{"compound": "amorphous SiO₂ film surface with an areal OH density of 4.1/nm²", "system": "reaction O-H* + MoOF4 → O-MoOF3* + HF at a full inhibitor layer of (dimethylamino)trimethylsilane (bound by SiMe3(NMe2) + H* → SiC3H9* + C2H7N; 2.8 per nm²), less one molecule per cell,, 1.45 nm² supercell, gas pressure 10 Pa", "method": "transition-state theory on r²SCAN+rVV10", "remark": "not checked against measurements; one patch of a glass that a learned potential made; the slab has a lower form; with estimated vibrations", "log10 of the net rate per site in s⁻¹, ignoring competing reactions (250 °C)": -1.5, "log10 of the net rate per site in s⁻¹, ignoring competing reactions (400 °C)": -1.2, "log10 of the net rate per site in s⁻¹, ignoring competing reactions (550 °C)": -0.9}